DFT results

According to HSE06, interstitial H near the interface of amorphous Al2O3 on amorphous InGaZnO4 (0.8 Å into the amorphous InGaZnO4 from interface 1, bonded to 1 O at charge +1, bonded to 1 Ga + 1 Zn at charge -1) (remark: one site in one model; shallow levels aren't counted) has a stable charge state across the a-InGaZnO4 band gap of 1 e. According to r2SCAN on HSE06 geometries, a complex of interstitial O and Al substituting for Ga in beta-gallium oxide (C2/m, monoclinic) (charge -1, spin 1/2, on the Ga site with 6 O at a mean 2.00 Å, about C1 symmetry, nucleus: Ga with 6 O at 1.93 to 2.19 Å, 2.49 Å from the atom with the most spin) (remark: this charge is never the stable one; the isotropic part lacks core polarization; in a test radical the isotropic part was over 25% off the all-electron value) has an A_iso(⁶⁹Ga) of -35.5 MHz and a ⁶⁹Ga anisotropic hyperfine parameter b (A∥ = a + 2b) of -1.04 MHz. At the HSE06 on r2SCAN geometries level, the inclusion of four cubically stacked layers on (0001) in GaP (P63mc) (both faces together, repeated every 57 Å) (remark: not checked against measurements) shows a theoretical band gap of the unfaulted crystal of 2.179 eV. According to PBE0-D3(BJ)//ωB97X-D3(BJ), the gas-phase dissociative electron attachment e⁻ + 4-FC6H4NH2 → C6H6N⁻ (SMILES Nc1cc[c]cc1) + F (parent molecule: 4-fluoroaniline) (remark: not checked against measurements) has an E_th (thermochemical, 0 K) of 4.55 eV. According to ωB97M-V//ωB97X-D3(BJ), the gas-phase dissociative ionization e⁻ + Ni(CO)2(thf) → Ni(CO)2⁺ + THF + 2 e⁻ (thf: tetrahydrofuran) (remark: not checked against measurements; the double hybrid and the other functionals disagree) has an E_th (thermochemical, 0 K) of 7.94 eV. According to r²SCAN, an In atom (neighbours O at 2.01, 2.10, 2.11 and 2.15 Å; nearest metal In at 3.33 Å; 2.13 Å from the defect) at an O vacancy (charge +2; the missing O was bonded to 3 In; nearest metals In at 2.1 Å, In at 2.6 Å, In at 3.4 Å, In at 3.5 Å and In at 3.5 Å) in non-crystalline In-Zn oxide of metal composition In:Zn = 2:1 (remark: such values missed their lab check, which had only other elements; a learned potential made the glass) has a QCC C_Q for In-115 of 345 MHz and an EFG tensor asymmetry of 0.34. According to PBEsol, the band of the rock of CH3 bonded to N (the 3rd highest in wavenumber of 3 such; 2 modes per cell) at the reacting site before the step NMe2* + H* → HNMe2 (earlier: HNMe2 dissociates at a bond to H) on adsorbate-free Ru(0001) (1.0 nm² cell) (remark: not checked against measurements) has an IR intensity per cell with the field normal to the surface of 0.1 km/mol. At the transition-state theory on r2SCAN+rVV10 level, the reaction C2H5* → H* + C2H4(g) (β-hydride elimination; the group's β H atom goes to a surface As atom that is bonded to its site) at two bonded surface atoms (Ga-C2H5 and bare As) on otherwise clean (110)-oriented GaAs surface (1.35 nm² cell) (remark: not checked against measurements) shows a log10 of k in 1/s for the activated step at a temperature of 400 °C of 2.7, a log10 of k in 1/s for the activated step at a temperature of 550 °C of 4.5 and a log10 of k in 1/s for the activated step at a temperature of 700 °C of 5.8. At the ωB97M-V//ωB97X-D3(BJ) level, the gas-phase abstraction MoH2Cp2 + OH → MoHCp2 + H2O (remark: this method missed its lab check on activation energies) shows a 298 K activation enthalpy for the doublet channel measured from the separated-reactant asymptote of -25.4 kJ/mol. According to a mean-field microkinetic model on optB88-vdW//rev-vdW-DF2 (worse than guessing on published processes), the RuF5/SiH3Cl thermal ALD process for RuSi on Ru/Si-terminated RuSi(110) (CsCl structure) (doses: 10 Pa for 2 s then 100 Pa for 10 s, with 5 s purges) (remark: this model missed its lab check; some by-products' volatility is assumed; saturation is unsure, as dense layers rebuild the surface; no growth of RuSi; that may be false, as this functional puts deposition too far uphill; the amount may depend on the film's assumed reach; a gap in growth may be false, as a full layer can jam in the model) has a net Ru gain per ALD cycle at a substrate temperature of 300 °C of 0.085 atoms/nm² and a net Si gain per ALD cycle at a substrate temperature of 300 °C of 0.13 atoms/nm². According to ωB97M-V//ωB97X-D3(BJ), the gas-phase dissociative ionization e⁻ + ZrCpF → ZrCp + F⁺ + 2 e⁻ (remark: not checked against measurements; a ground state's spin is unsure) has an E_th (thermochemical, 0 K) of 24.36 eV. At the rev-vdW-DF2//r2SCAN+rVV10 level, the etch step ClF3(g) → ClF2 (near the surface, with no covalent bond to it) + F (on 1 C), where the ClF2 is held as an anion (ClF3 breaking its Cl-F bond) on free sheet of graphene (1.30 nm² cell) (remark: not checked against measurements) shows a product energy with respect to the separated reactants of -0.72 eV. At the HSE06 level, a complex of a vacancy on the Zn sublattice and Hf substituting for In in monoclinic IGZO (InGaZnO4) (P2/m, monoclinic) (with its cations ordered, in its lowest form at each charge) (remark: not checked against measurements) shows a change in charged-state formation energy at E_F = VBM, q = -1, hydrostatic ΔV/V = -1.5% of -47 meV, a change in charged-state formation energy at E_F = VBM, q = -1, hydrostatic ΔV/V = +1.5% of 24 meV, an E_form(ε_biax = -2%) − E_form(ε_biax = 0), (001) plane, q = -1, E_F = E_V of 150 meV, an E_form(ε_biax = +2%) − E_form(ε_biax = 0), (001) plane, q = -1, E_F = E_V of -212 meV, a strain-induced shift in formation energy for charge state q = -1 with E_F at the valence band maximum, uniaxial stress along [100], ε = -1% of 46 meV and a strain-induced shift in formation energy for charge state q = -1 with E_F at the valence band maximum, uniaxial stress along [100], ε = +1% of -50 meV. At the HISS level, amorphous indium gallium zinc oxide (In:Ga:Zn = 3:1:1 in atomic ratio) with interstitial fluorine (at a site where it rests at charge -1 as a fluoride ion, with F bonded to In at 2.16 Å, In at 2.25 Å, In at 2.49 Å, Fermi level at the conduction band minimum, against ½F2) (remark: a learned potential made the glass; not checked against measurements; one site in one model) shows an E^f (q = -1) of -3.87 eV. At the r2SCAN on HSE06 geometries level, interstitial N in beta-silicon nitride (charge 0, spin 1/2, about Cs symmetry, nucleus: Si with 4 N at 1.72 to 1.74 Å, 4.25 Å from the atom with the most spin, mean of 2 alike) shows a spin density integrated over the atom's Voronoi cell of 0.003 electrons. According to r2SCAN+rVV10, the band of the Si-O stretch of O bonded to Hf and Si (mixed with the Hf-O stretch of O bonded to Hf and Si; one mode per cell) at the reacting site after the step Hf-O-H* + HfCl4 → Hf-O-HfCl3* + HCl (earlier: HfCl4 binds at O-H and loses Cl as HCl, then H2O replaces the grafted group's Cl with OH, releasing HCl (three times)) on α-cristobalite SiO2(101) with 4.9 single silanols per nm² (1.6 nm² cell) (remark: the product may have lower forms) has a d_avg of the bonds involved in the stretching mode of 1.618 angstrom, a Cartesian IFC between the bonded atoms in the bond direction of 24.6 eV/Å² and a relative contribution of the named vibration to the band of 53 %.